Computed values

crystal & symmetry & case & method & remark & result \\
\hline
Fe8PtNi3 & P-3m1 & +1.5% uniaxial strain along [0001] & PBEsol & - & lattice constant a 2.534 Å; lattice constant c 25.20 Å; ρ_calc 9.691 g/cm³; nearest-neighbor distance averaged over all atoms 2.506 Å; minimum distance from Fe to its nearest neighbors 2.497 Å; largest Fe–ligand distance in the first coordination shell 2.703 Å \\
ordered Sn0.5Ge0.5O2 & No. 31 & +2% uniaxial strain along [100] & PBEsol & - & lattice constant a 3.127 Å; lattice constant b 9.169 Å; lattice constant c 4.544 Å; ρ_calc 6.509 g/cm³; nearest-neighbor distance averaged over all atoms 1.941 Å; minimum distance from Sn to its nearest neighbors 2.040 Å \\
SrCaTi2O6 & P4/mmm & at 5 GPa & PBE & - & lattice constant a 3.876 Å; lattice constant c 7.748 Å; ρ_calc 4.556 g/cm³; nearest-neighbor distance averaged over all atoms 2.090 Å; minimum distance from O to its nearest neighbors 1.913 Å; largest O–ligand distance in the first coordination shell 1.962 Å \\
SnGeSi2O8 & P1 & - & PBEsol & - & lattice constant a 5.037 Å; lattice constant b 5.039 Å; lattice constant c 7.303 Å; ρ_calc 3.364 g/cm³; nearest-neighbor distance averaged over all atoms 1.684 Å; minimum distance from O to its nearest neighbors 1.619 Å \\
O5WZr & No. 107 & at 1.5 GPa & PBEsol & - & lattice constant a 5.290 Å; lattice constant c 9.635 Å; ρ_calc 4.373 g/cm³; nearest-neighbor distance averaged over all atoms 1.865 Å; minimum distance from Zr to its nearest neighbors 1.999 Å; largest Zr–ligand distance in the first coordination shell 2.014 Å \\
ordered Ga0.5Al0.5N & No. 156 & +1.5% biaxial strain in the (0001) plane & PBEsol & - & lattice constant a 3.194 Å; lattice constant c 15.16 Å; ρ_calc 4.638 g/cm³; nearest-neighbor distance averaged over all atoms 1.921 Å; minimum distance from N to its nearest neighbors 1.900 Å; largest N–ligand distance in the first coordination shell 1.967 Å \\
FeMnNi & No. 107 & +2.25% uniaxial strain along [001] & PBE & not the ground state & lattice constant a 2.429 Å; lattice constant c 11.39 Å; ρ_calc 8.379 g/cm³; nearest-neighbor distance averaged over all atoms 2.429 Å; minimum distance from Ni to its nearest neighbors 2.429 Å; largest Ni–ligand distance in the first coordination shell 2.559 Å \\
ZrNb7 & P2/m & - & PBEsol & - & lattice constant a 2.890 Å; lattice constant b 9.236 Å; lattice constant c 5.451 Å; ρ_calc 8.588 g/cm³; nearest-neighbor distance averaged over all atoms 2.796 Å; lattice angle β of the conventional cell 99.80 ° \\